triclinic K2Mg2CuAgSe4 (P-1) / DFT (r2SCAN) (remark: doubtful: the cell and its end members may not have kept one structure) / energy of mixing from KMgCuSe2 and KMgAgSe2 in the P2/c structure: -0.523 meV/atom